First-principles data

Q: What does rev-vdW-DF2 give for Ru(EtCp)2 adsorbed on Ru(10-11)?
A: The zero-point energy change on adsorption is -0.14 eV, the net Bader charge on the adsorbate is -0.15 e, the work function change on adsorption (one adsorbate per 1.59 nm²) is -1.26 eV and the highest harmonic wavenumber of the adsorbate is 3147 cm-1.

Q: What does r2SCAN+rVV10 give for the etch step CH3Cl(g) → CH3 (on 1 Si) + Cl (on 1 Si) (CH3Cl breaking its C-Cl bond) on bare Si(100) with tilted surface dimers in a p(2×2) arrangement (simulation cell with a 1.18 nm² cross-section parallel to the surface) (remark: not checked against measurements; its electronic state is in doubt)?
A: The reaction energy (from the separated reactants to the product, at the best site found) is -3.50 eV.

Task: estimate the HSE06 result for interstitial nitrogen in rhombohedral MoS$_{2}$ (remark: a lower state may be missing; this method missed its lab check).
Answer: highest stable charge 0.00 e and lowest stable charge -1 e

Q: What does optB88-vdW//rev-vdW-DF2 give for a layer of SiH adsorbates on the mixed Sc–Si termination of ScSi(010) (axis convention c < a < b) (1.16 nm² of surface per periodic cell) (remark: not checked against measurements; the program warned about an electronic state)?
A: The mean formation energy per adsorbate (12.0 per nm², against SiH4(g) and H2(g)) is -0.12 eV and the mean formation energy per adsorbate (13.8 per nm², against SiH4(g) and H2(g)) is -0.01 eV.